Calculated properties

AMSET without the carriers' screening of phonons (r2SCAN's bands fitted to HSE06's, with spin-orbit coupling) gives Mg3ZnTe4 in P-43m a mobility of holes at 900 K by AMSET of 6 cm²/(V s), a peak power factor with holes at 900 K by AMSET of 11.7 μW/(cm K²), a Seebeck coefficient with 10¹⁹ holes per cm³ at 900 K by AMSET of 489 μV/K, a peak figure of merit with holes at 900 K for an assumed lattice of 0.68, a mobility of holes at 900 K by AMSET along the second-best axis of 6 cm²/(V s) and a rate at which polar phonons scatter holes in the pure crystal at 900 K of 273.4 per ps.
Boltzmann equation in r2SCAN+U predicts that MnVSbO6 in P21/c (temperature: 300) has a mean width of the phonons, as a share of their frequency, in r2SCAN+U at 300 K of 1.5 % and a share of the lattice thermal conductivity that is tunnelling between modes at 300 K by the Boltzmann equation in r2SCAN+U of 8.00 %.
r2SCAN's bands fitted to HSE06's (with spin-orbit coupling) predicts that BiRuTe (bismuth ruthenium telluride) in P21/c has a band gap of the bands used, in HSE06 with spin-orbit coupling of 0.77 eV.
DFT (r2SCAN) gives MgNa2GeO4 in Pc a volume of 13 Å³ per atom.